DFT-r2SCAN run on amorphous InGaZnO4 with a low mass density of 4.75 g cm⁻³, In atom (bonded to 6 O at 2.06 to 2.56 Å), quenched structure 1, no defects (remark: such values missed their lab check, which had only other elements; a learned potential made the glass) finished: QCC C_Q for In-115 = 360 MHz, asymmetry parameter η of the electric field gradient tensor = 0.44
LAK on r2SCAN geometries run on amorphous In-Zn oxide (In:Zn = 5:1), In atom (bonded to 5 O at 1.99 to 2.23 Å), defect-free, quenched sample 2 (remark: such values missed their lab check, which had only other elements; a learned potential made the glass) finished: QCC C_Q for In-115 = -134 MHz
LAK on r2SCAN geometries run on In2O3 in the amorphous phase, In atom (bonded to 5 O at 2.07 to 2.19 Å), quenched structure 2, no defects (remark: such values missed their lab check, which had only other elements; a learned potential made the glass) finished: QCC C_Q for In-115 = 174 MHz
DFT-r2SCAN run on amorphous phase of In-Ga-Zn-O with 5:1:3 cation stoichiometry, In atom (bonded to 6 O; 3.93 Å from the defect) at an O vacancy (charge +2; the missing O was bonded to 4 In; nearest metals In at 2.2 Å, In at 2.4 Å, In at 2.4 Å, In at 2.4 Å and Zn at 3.6 Å) (remark: such values missed their lab check, which had only other elements; a learned potential made the glass) finished: QCC C_Q for In-115 = 101 MHz, asymmetry parameter η of the electric field gradient tensor = 0.40
LAK on r2SCAN geometries run on amorphous phase of In-Ga-Zn-O with 2:1:1 cation stoichiometry, In atom (bonded to 5 O; 3.79 Å from the defect) at interstitial H (charge -1; as a hydroxyl; nearest metals Ga at 2.4 Å, In at 2.7 Å, In at 2.7 Å, In at 2.8 Å and In at 2.8 Å) (remark: such values missed their lab check, which had only other elements; a learned potential made the glass; metals trap two of the electrons, and in HSE06 such forms are almost never as stable as charge +1) finished: QCC C_Q for In-115 = 248 MHz
DFT-r2SCAN run on amorphous phase of In-Ga-Zn-O with 3:1:2 cation stoichiometry, In atom (bonded to 5 O at 2.05 to 2.45 Å), quenched structure 7, no defects (remark: such values missed their lab check, which had only other elements; a learned potential made the glass) finished: QCC C_Q for In-115 = -319 MHz, asymmetry parameter η of the electric field gradient tensor = 0.75
LAK on r2SCAN geometries run on amorphous phase of In-Ga-Zn-O with 4:1:1 cation stoichiometry, In atom (bonded to 5 O; 3.89 Å from the defect) at an O vacancy (charge 0; the missing O was bonded to 1 In, 1 Ga and 2 Zn; nearest metals Ga at 1.6 Å, In at 1.7 Å, Zn at 2.4 Å, Zn at 2.5 Å and Zn at 3.5 Å) (remark: such values missed their lab check, which had only other elements; a learned potential made the glass; the sign means little, as η is near 1) finished: QCC C_Q for In-115 = -233 MHz